Calculated properties

We ran r2SCAN on Ta2TiB6 [P6/mmm, hexagonal] and found that its average volume per atom is 8.9 A^3/atom.

We ran LDA on InGeS3 [C2/m] (remark: doubtful) and found that its hole conductivity effective mass (directional harmonic mean) is 0.664 m0.

When zinc-blende BP [F-43m] (+2% uniaxial strain along [110], other dimensions held) is calculated with r2SCAN+D3(BJ)-ATM, the low-frequency dielectric constant is 8.8. In the lab, unstrained BP (cubic, F-43m) shows a static permittivity of 11 (298 K).

We ran MACE-MPA-0+D3(BJ) (machine-learned potential) on gallium vanadate [I-4, tetragonal] and found that its Voigt–Reuss–Hill shear modulus is 7.53 GPa, its E_VRH is 18.69 GPa, its C11 is 31.32 GPa, its C12 is -9.77 GPa, its C13 is 9.64 GPa and its C33 is 38.71 GPa.

We ran HSE06 on CaY4 [I4/m, tetragonal] (remark: doubtful: it includes the strain energy of another functional's geometry) and found that its formation energy per atom is 0.14 eV/atom.

When NbRhPb [F-43m, cubic] is calculated with r2SCAN (remark: without LO-TO splitting), the maximum zone-center phonon frequency (no LO-TO splitting) is 206 cm^-1.

When Li5NBr2 [Immm, orthorhombic] (at 12 GPa) is calculated with r2SCAN+D4, the average volume per atom is 13.2 A^3/atom.

When Li3SbSe3S [Cm, monoclinic] is calculated with PBEsol, the Voigt–Reuss–Hill shear modulus is 9.66 GPa, the E_VRH is 25.94 GPa, the max. Γ phonon freq. (computed cell) is 399.3 cm^-1, the mixing energy relative to Li3SbS4 and Li3SbSe4 in the I-42m structure is 0.048 meV/atom, the Voigt-Reuss-Hill Poisson ratio ν_VRH is 0.342 and the longitudinal wave speed cL in a polycrystal is 3.350 km/s.

When SrVP2O8 [C2/m, monoclinic] is calculated with HSE12s, the average volume per atom is 12.6 A^3/atom.

When Ni2Si3 [P63/mmc, hexagonal] is calculated with r2SCAN, the formation energy per atom is -0.38 eV/atom.

When Pt2B [P63/mmc, hexagonal] (+1.12% shear strain between [0001] and [11-20]) is calculated with PET-OMat-S (machine-learned potential), the energy relative to the unstrained structure is 0.078 meV/atom and the shear stress τ is 0.183 GPa.

When AlBP2 [R3m] (-1% uniaxial strain along [0001]) is calculated with r2SCAN, the mean ε_trans is 0.226 %.

When Cs2Te5 [C2/m, monoclinic] is calculated with PBEsol, the theoretical smallest direct gap is 0.393 eV.

When Mg2InN [R-3m] is calculated with HSE12+SOC, the theoretical Eg is 0.00 eV.

When AgAlO2 [Pna21] (+3.6% shear strain between [001] and [010]) is calculated with PET-OMAD-S+D3(BJ) (machine-learned potential), the energy relative to the unstrained structure is 1.482 meV/atom and the shear stress τ is 1.130 GPa.

We ran LDA on In2B2P3As [P-4m2, tetragonal] and found that its formation energy per atom is 0.06 eV/atom.

When ordered SnSi1.5Ge0.5C2 [I-4m2, tetragonal] is calculated with HSE06, the average DOS within approximately ±0.2 eV of the Fermi level is 0.076 states/eV per atom.

When ordered Zn0.75Cd0.25Te [Amm2, orthorhombic] is calculated with WC, the theoretical Eg is 1.04 eV.

When RbMgBi [P4/nmm, tetragonal] (-0.75% biaxial strain in the (110) plane) is calculated with r2SCAN (remark: without LO-TO splitting), the maximum zone-center phonon frequency (no LO-TO splitting) is 246 cm^-1.

When BaMg5P4 [P-3m1, trigonal] is calculated with r2SCAN+SOC, the formation energy per atom is -0.95 eV/atom.

We ran EAM (force field) on ZrTiPd [P4/nmm, tetragonal] (-0.8% biaxial strain in the (001) plane) (remark: doubtful: it relaxed to a cell whose proportions differ from the given one's by over 8%) and found that its average volume per atom is 19.0 A^3/atom.

We ran r2SCAN on MnWO4 [P-1] (on the lattice of CuWO4) and found that its mean distance to the closest neighbouring atom is 1.858 Å and its mean distance d_avg of the 4 nearest atoms from the Mn site is 2.045 Å.

We ran HSE06 on W2CuGa [Pmmm, orthorhombic] and found that its frequency of the lowest Γ-point optical mode (negative values denote imaginary frequencies) is -54.67 cm^-1.

We ran PBEsol+DMFT on BaRhCoSb2 [I-4m2, tetragonal] and found that its largest local d moment surviving at long times in the paramagnet is 0.891 μ_B, its largest equal-time local magnetic moment of any d shell is 1.572 μ_B and its quasiparticle mass renormalization is 2.059.